First-principles data

Within rev-vdW-DF2, RuOF* → RuO* + F* on Ru(0001) precovered with 5.9 N/nm² (periodic surface cell of 1.02 square nanometres) (remark: this method missed its lab check on clean surfaces' barriers; the barrier may be too high, as the path starts above the reactants' lowest state) is found to have a barrier height from the adsorbed reactant to the transition state of 1.03 eV, an Ea of the reverse step, with the products adsorbed apart as the reference of 1.24 eV and a transition-state energy relative to that on the clean surface, both referenced to the gas phase of 1.23 eV.

Within optB88-vdW//PBE0-D3(BJ), the gas-phase reaction Mo((CH3)3CN)2(N(CH3)2)2 → Mo(CH3C(CH3)N)((CH3)3CN)(N(CH3)2)2 + CH3 (remark: not checked against measurements) is found to have a reaction enthalpy ΔrH at T = 298 K of 256.0 kJ mol⁻¹.

a freestanding (111)-oriented Hf0.5Zr0.5O2 thin film 2 cation layers thick, cut from the ferroelectric orthorhombic Pca2_1 phase (polar axis [001], Hf planes alternating with Zr planes, O → 2 F substitution at a coverage of 4 per 45 Å² on each surface) was studied in r2SCAN+rVV10 (remark: not checked against measurements), where its ΔE_bulk of the parent phase relative to the m-phase (P21/c) equals 38.7 meV per cation.

the reactant complex of the gas-phase reaction Mo(MeCp)(CO)2(NO) + Si(OH)(NH2)3 → Mo(OSi(NH2)3)(CO)2(NO) + MeCpH (singlet; second reactant: a molecular model of a silanol on nitride; surface modeled: silicon nitride; MeCpH: 1-methylcyclopentadiene) was studied in ωB97M-V//ωB97X-D3(BJ) (remark: not checked against measurements), where its H_rel (298 K, separated reactants as zero) equals -28.9 kJ mol⁻¹.

Within r²SCAN, interstitial H near the interfaces of HfO2 over SiO2 on Si(110) (2.7 Å into the amorphous SiO2 from interface 3, the second interface of SiO2 with HfO2, bonded to 1 O at charge +1, bonded to 2 Hf at charge -1) (remark: one site in one model; its depth differs with its charge; the same calculation in HSE06 missed its lab check) is found to have a U_eff = E(q+1) + E(q−1) − 2E(q) at q = 0 of -4.88 eV.

Within r²SCAN, copper atom replacing aluminum at the Σ3 [1-10](112) symmetric tilt grain boundary in RuAl of CsCl type (substitutional at the most compressed Al site, one solute per 0.87 nm²) (remark: not checked against measurements; a lower, rearranged form isn't counted; the host has moments that may be an artifact) is found to have an E_seg vs. substitutional solute in bulk RuAl (E_seg < 0: segregation favored) of -0.13 eV.

the gas-phase reaction InMe2(NMe2) → InMe2 + NMe2 was studied in a collision-limit estimate on ωB97M(2)//PBE0-D3(BJ) (remark: not checked against measurements), where its upper bound on log10(k∞/s⁻¹) at 200 °C equals -10.3, its upper bound on log10(k∞/s⁻¹) at 300 °C equals -5.0 and its upper bound on log10(k∞/s⁻¹) at 400 °C equals -1.4.

The antiphase boundary on (110) in ZnSe (space group F-43m) (after sliding sideways from the ideal structure, repeated every 30 Å) was studied in HSE06 on r2SCAN geometries (remark: not checked against measurements), where its computed BGN equals 1.190 eV, its VBM shift relative to the perfect crystal equals 0.840 eV, its conduction band offset relative to the perfect crystal (positive upward) equals -0.350 eV and its computed Eg without the fault equals 2.420 eV.

W replacing Si at the (103)[010] STGB in C11b WSi2 (Γ = 1/1.00 nm⁻² (antisite atoms)) was studied in PBEsol (remark: not checked against measurements), where its ΔE_seg for the lowest-energy segregation site, bulk WSi2 substitutional reference (negative = attractive) equals -1.87 eV.

Within r2SCAN + SOC, PtGe2 (space group Pnnm, #58) (r2SCAN-relaxed structure, c < a < b) is found to have an a-axis ρ₀λ figure of merit in the constant-mean-free-path approximation of 21.5 ×10⁻¹⁶ Ω m², a product of bulk resistivity and electron mean free path for current along b, with constant mean free path of 15.2 ×10⁻¹⁶ Ω m², a ρ₀λ product along c (constant mean free path approximation) of 20.7 ×10⁻¹⁶ Ω m² and a product of bulk resistivity and electron mean free path ρ0λ (constant λ, conductivity averaged over directions) of 18.7 ×10⁻¹⁶ Ω m².

The (7 7 -1) free surface of Cu (space group Fm-3m, #225) (unreconstructed (110) vicinal) was studied in RPBE on rescaled PBEsol geometries (remark: not checked against measurements), where its electron work function equals 4.22 eV.

Within r²SCAN, a nickel interstitial (Ni_i) in m-HfO2 (charge state +2) is found to have a Ni self-force constant along the softest principal axis of 10.4 eV/Å², an intermediate principal on-site spring constant k_mid of nickel of 33.4 eV/Å² and a maximum principal value of the onsite force-constant tensor Φii of the nickel atom of 36.9 eV/Å².